First-principles data

We ran r²SCAN+rVV10 with HSE06 band edges on S on Se's site in Sr2Si2Se5 [P21/c] (site 4e at 0.09 0.08 0.94, in the growth that favours it most) (remark: further charges may be stable) and found that its formation energy with Fermi level in mid gap is 0.03 eV.